free-standing wurtzite (P6_3mc) GaN(10-10) slab with 6 cation layers, 2×1 cell, bare, 1 Al_Ga per 33 Å² cell, dopants in the second cation layer by r²SCAN+rVV10 (remark: not checked against measurements) → mean effective coordination number of Al 4.0, mean bond length of Al 1.890 Å, mean Bader charge of Al 2.41 e, mean change in the bond vectors far from the dopants 0.00 Å
free-standing (010) slab of polar orthorhombic (Pca21) HfO2 with 6 cation layers, polar axis c, 2×1 cell, bare, doped with 1 Al for Hf and 1 interstitial H per 53 Å² cell, dopants in the middle layers by r²SCAN+rVV10 (remark: not checked against measurements) → mean effective coordination number of Al 4.0, mean bond length of Al 1.811 Å, mean Bader charge of Al 2.50 e, shortest distance from Al to H 3.92 Å, mean change in the bond vectors far from the dopants 0.11 Å